First-principles data

Compound  Symmetry  Case  Theory  Remark  Result
reaction Rh(Me-amd)(CO)2(g) + O2(g) → Rh(s) + CH3NC(CH3)NCH2(g) + 2 CO2(g) + 1/2 H2(g)  -  Me-amd: N,N'-dimethylacetamidinate  optB88-vdW//rev-vdW-DF2  this method missed its lab check, putting depositions too far uphill  electronic reaction energy -3.85 eV; reaction free energy with each gas at 1 bar (200 °C) -4.74 eV; reaction free energy with each gas at 1 bar (300 °C) -4.90 eV; reaction free energy with each gas at 1 bar (400 °C) -5.07 eV
aluminum  Fm-3m  Mn_Al–Mn_Al defect pair, 108-site cell, d = 2.86 Å (sites 2.82 Å apart), 4 host neighbours in common, FM-aligned moments  RPBE on rescaled r2SCAN geometries  the same calculation in r2SCAN missed its lab check on indium's pairs in Cu and Ag; may not be converged with the k-mesh  binding energy (positive if they attract) -0.013 eV
periclase (magnesium oxide)  -  B(Mg)-Ga(Mg) pair, ground-state structure at each charge state q  DD-r2SCAN  not checked against measurements  relaxation volume (charge 0) 13.6 Å³; slope of the formation energy with tensile biaxial strain in the (001) plane (charge 0, minimum over orientations) -258 meV/%; slope of the formation energy with tensile biaxial strain in the (001) plane (charge 0, maximum over orientations) -128 meV/%; slope of the formation energy with tensile strain under uniaxial stress along [110] (charge 0, minimum over orientations) -155 meV/%; slope of the formation energy with tensile strain under uniaxial stress along [110] (charge 0, maximum over orientations) 35 meV/%
cyclo[C(CHCH₃)CHCHCHCH](ads) on Ni₂Al₃(10-11), Al-terminated  -  -  r2SCAN+rVV10//rev-vdW-DF2  the same calculation in rev-vdW-DF2 missed its lab check on binding energies  harmonic free energy of adsorption at 10 Pa (200 °C) -1.68 eV; harmonic free energy of adsorption at 10 Pa (300 °C) -1.39 eV; harmonic free energy of adsorption at 10 Pa (400 °C) -1.10 eV